DFT results

VO₂F (space group Cc); r²SCAN+rVV10; shear modulus: 38 GPa; E: 87 GPa
(10-10) Co₃ZnB₂ surface (space group P6/mmm), spin polarization neglected; r²SCAN; electron work function: 4.33 eV
Sr₂SnO₃ (space group P2₁/c); r²SCAN; V/N: 17.8 Å^3/atom
Na₄Li₂RhSb₄ (space group P4/mnc); HSE; calculated E_gap: 0.00 eV
Cs₂MgSiS₄ (space group P2/c); HSE; V/N: 32.6 Å^3/atom
Be₅Sb₂Te₄ (space group I4₁/amd); r²SCAN; electronic part of the relative permittivity at the r²SCAN level: 8.12
Ca₆Ni₁₆Si₇ (space group Fm-3m); r²SCAN; shear modulus: 67 GPa; E: 172 GPa
Ag₂Te₃O₈ (space group P2₁/c); r²SCAN; K0: 48 GPa
Pb₂Hf₄O₁₁ (space group P-1); r²SCAN; weighted surface energy γ̄ (Wulff shape): 0.76 J m⁻²; largest {hkl} Wulff area fraction: 48 %; Wulff shape flatness: 1.97; elongation of the Wulff polyhedron: 1.22; ECS sphericity: 0.80; formation energy of a 5-nanometer particle: -2.837 eV atom⁻¹
CsCu₇Sn₈ (space group P-3m1); LDA; K0: 67 GPa
AgHF₂ (space group P-6m2); r²SCAN; calculated E_gap: 1.95 eV
Ba₃₅HgO₃₆ (space group P3m1); r²SCAN; calculated E_gap: 1.59 eV
Pb₁₁GdSbTe₁₇ (space group P1); r²SCAN+rVV10; V/N: 33.4 Å^3/atom
HgScO₂ (space group P2/m); HSE; calculated E_gap: 2.90 eV
Na2Ir3O9 (space group Cmcm); r²SCAN; density ρ: 7.54 g/cm3; formation energy with respect to competing phases: 41 meV atom⁻¹; E_coh: 4.52 eV atom⁻¹; total DOS at the Fermi energy: 0.34 per eV per atom
ordered Sr₀.₅Ca₀.₅S (space group P4/mmm); r²SCAN+rVV10; shear modulus: 39 GPa; E: 96 GPa